First-principles data

Crystal  System  Theory  Remark  Result
surface reaction HCOOH_ads → COOH_ads + H_ads on Ru(0001) with 9.8 × 10¹⁴ cm⁻² of preadsorbed CO  1.02 nm² of surface per periodic cell  r2SCAN+rVV10//rev-vdW-DF2  the same calculation in rev-vdW-DF2 missed its lab check on clean surfaces' barriers  forward activation barrier from the adsorbed reactant 1.01 eV; Ea of the reverse step, with the products adsorbed apart as the reference 1.06 eV; TS energy shift, covered minus clean surface, gas-referenced 0.56 eV
the reaction CCHO* → CCO* + H* on Mo(111)  -  rev-vdW-DF2  this method missed its lab check  forward activation barrier from the adsorbed reactant 0.60 eV